uncovered Ru(0001) compared with a SiOCH surrogate, methylated amorphous SiO2 carrying 2.8 Si-bound CH3 and 1.4 OH per nm², initial uptake of tricarbonyl(2,3-dimethylbutadiene)ruthenium after the inhibitor acetic acid (100 Pa; a full layer wherever it stays), precursor pressure of 10 Pa by transition-state theory on r2SCAN+rVV10 (no better than guessing on published processes) (remark: this method missed its lab check on sticking probabilities; first steps on ideal surfaces, not a film's selectivity; one patch of a glass that a learned potential made; the slab may have a lower form; this approach missed its lab check on selectivity; uptake on Ru(0001) is rough; uptake on SiOCH may be too high) => log10 of the uptake rate on Ru(0001) over that on SiOCH (150 °C) -11.8, log10 of the uptake rate on Ru(0001) over that on SiOCH (250 °C) -9.8, log10 of the uptake rate on Ru(0001) over that on SiOCH (350 °C) -8.4